PBE gives ordered WGe0.5Si0.5 (space group P-6m2, #187) a calculated energy gap of 0.00 eV.

HSE03 gives SrCaRu2O6 (space group P4/mmm) (at 12 GPa) a calculated energy gap of 0.00 eV.

HSE06@PBE predicts that GaN (space group P6_3/mmc, #194) has a calculated energy gap of 2.49 eV. Experimentally, GaN (wurtzite, P63mc) has a band gap of 3.42 eV (300 K).

PW91 gives ordered Hg0.5Cd0.5CO3 (space group R-3, #148) (+1.5% biaxial strain in the (0001) plane) a calculated energy gap of 1.57 eV.